Compound	Case	Functional	Remark	Result
HfO2 (amorphous, 6.7 surface F per nm²)	reaction MoO2Cl2 → MoO2Cl* + Cl*, supercell area of 1.19 nm²	r2SCAN+rVV10	not checked against measurements; one patch of a glass that a learned potential made; the slab has a lower form	adsorbed-product state energy with respect to the isolated reactants -1.66 eV
amorphous SiO2 surface with an OH density of 4.1 nm⁻²	reaction O-H* + Ir(MeCp)(chd) → O-Ir(chd)* + MeCpH (Ir(MeCp)(chd) = (1,3-cyclohexadiene)(methylcyclopentadienyl)iridium), supercell area of 1.45 nm²	HSE06-D3(BJ)//r2SCAN+rVV10	not checked against measurements; one patch of a glass that a learned potential made; the slab has a lower form	adsorbed-product state energy with respect to the isolated reactants -0.33 eV; ΔE, separated reactants → separated products 1.08 eV; ΔE_des (gaseous product) 1.42 eV
clean W(110) surface	reaction Hf(NMe2)4 → Hf(NMe2)3* + NMe2* (Hf(NMe2)4 = tetrakis(dimethylamido)hafnium) at a full inhibitor layer of CF3C2H4SH (bound by CF3C2H4SH → C3H4SF3* + ½ H2; 6.1 per nm²), less one molecule per cell,, supercell area of 1.48 nm²	optB88-vdW//r2SCAN+rVV10	not checked against measurements; a surface atom is drawn up, over an unknown barrier; from a constrained structure, not a true saddle; the reference layer relaxed to a lower form	apparent activation energy relative to the separated reactants 4.11 eV; activation energy E_a referenced to the adsorbed state 4.93 eV; change in transition-state energy due to the inhibitor (inhibited − uninhibited, most favorable site on each) 7.07 eV
clean Ru(0001) surface	reaction HfI4 → HfI3* + I* at a full inhibitor layer of ethanol (bound by EtOH → C2H5O* + ½ H2; 5.7 per nm²), 1.57 nm² slab cell, gas phase at 10 Pa	transition-state theory on rev-vdW-DF2//r2SCAN+rVV10	not checked against measurements; an inhibitor lifts off the surface, over an unknown barrier; from a constrained structure, not a true saddle; includes a rearrangement of the surface; other bonds change too; the inhibitors move aside, over an unknown barrier; the top may be a constrained point on the way into the layer; with estimated vibrations	log10 of the rate constant from the adsorbed state in s⁻¹ at 250 °C 0.9
bare TiN(100) surface	reaction Mo(cht)(CO)3 → Mo(cht)(CO)2* + CO* (and then CO leaves to the gas; Mo(cht)(CO)3 = tricarbonyl(cycloheptatriene)molybdenum) at a full inhibitor layer of ethanol (bound by EtOH → C2H5O* + ½ H2; 6.7 per nm²), less one molecule per cell,, 1.78 nm² slab cell, gas phase at 10 Pa	transition-state theory on optB88-vdW//r2SCAN+rVV10	not checked against measurements; from a constrained structure, not a true saddle; with estimated vibrations	Arrhenius activation energy at 250 °C, relative to the adsorbed state 1.76 eV; log10 of the rate constant from the adsorbed state in s⁻¹ at 250 °C -6.1; decadic logarithm of the reverse reaction rate constant, k in s⁻¹, at 250 °C 6.9; base-10 logarithm of the reactive sticking coefficient, 250 °C -17.2
clean Cu(111) surface	reaction HfCl4 → HfCl3* + Cl* at a full inhibitor layer of 1,2-ethanedithiol (bound by ethanedithiol → C2H5S2* + ½ H2; 6.1 per nm²), less one molecule per cell,, supercell area of 1.48 nm²	optB88-vdW//r2SCAN+rVV10	not checked against measurements; a surface atom is drawn up, over an unknown barrier; the reference layer relaxed to a lower form	adsorbed-product state energy with respect to the isolated reactants 0.53 eV